Simulation summary

Task: estimate the PET-OMat-S (machine-learned potential) result for Cs2SnGeBrCl5 [Pmmm] (remark: doubtful: the cell and its end members may not have kept one structure).
Answer: formation energy referenced to the P4/mmm phases of Cs2SnGeBr6 and Cs2SnGeCl6 -2.029 meV per atom

Q: What does PBEsol give for ordered CsSn0.5Ge0.5Br2Cl [Pmmm] (remark: doubtful: the cell and its end members may not have kept one structure)?
A: The formation energy referenced to the P4/mmm phases of Cs2SnGeBr6 and Cs2SnGeCl6 is 8.857 meV per atom.